Compound & System & Functional & Remark & Result \\
\hline
amorphous SiO2 with 4.1 OH per 100 Å² of surface & reaction C8H11O2Si* + H* → C6H6 + C2H6O2Si* at a full inhibitor layer of trimethoxy(phenyl)silane (bound by SiPh(OMe)3 + H* → SiC8H11O2* + CH4O; 2.1 per nm²), 1.45 nm² cell & rev-vdW-DF2//r²SCAN+rVV10 & r2SCAN+rVV10 missed its lab check on layers' densities and losses; one patch of a glass that a learned potential made; the slab has a lower form & reaction barrier 1.67 eV; reaction energy with products adsorbed -0.86 eV; energy change of reaction, with the gaseous product released from the surface -0.43 eV; reaction energy for desorption of the gaseous product 0.43 eV \\
2×1-reconstructed Si(001) with rebonded SB steps, otherwise H-terminated & reaction SiH4(g) → SiH3* + H* (dissociative adsorption) at two neighbouring rebonded atoms at a step's foot (bare Si and bare Si), 4.73 nm² cell & rev-vdW-DF2//r²SCAN+rVV10 & r2SCAN+rVV10 missed its lab check on barriers & transition-state energy relative to the adsorbed state -0.06 eV; saddle-point energy relative to the separated reactants -0.29 eV; Ea,rev 2.18 eV; overall activation energy, largest rise from any state to a later one 0.00 eV \\
Si0.5Ge0.5(100)(2×1) with one H per dimer atom & etch step (*Ge)(*GeH)(*Si)SiH + HF(g) → (*Ge)(*GeH)(*Si)SiF + H2(g) (HF replacing H), at a site where one Si atom starts bonded to H at 1.49, Si at 2.36, Ge at 2.40, Ge at 2.45 Å, 1.22 nm² cell & r²SCAN+rVV10 & this method missed its lab check on barriers; one random arrangement of the alloy & ΔE‡ relative to the adsorbed state 1.31 eV; transition-state energy vs. reactants at infinite separation 1.07 eV; reverse activation barrier relative to the adsorbed products 2.15 eV; effective activation energy Ea,eff (largest uphill climb from any state to a later one, desorption included) 1.31 eV \\
amorphous Si3N4 surface with 4.3 NH2 nm⁻² and 4.3 NH nm⁻² & reaction N-H* + RuCpEt(CO)2 → N-Ru(C5H5)(CO)2* + C2H6 (RuCpEt(CO)2 = dicarbonyl(cyclopentadienyl)(ethyl)ruthenium), 1.16 nm² cell & rev-vdW-DF2//r²SCAN+rVV10 & r2SCAN+rVV10 missed its lab check on barriers; its edge-sharing tetrahedra may be unusually reactive; one patch of a glass that a learned potential made; the slab has a lower form & ΔE‡ (from the adsorbed state) 2.13 eV; ETS − E(separated reactants) 1.43 eV \\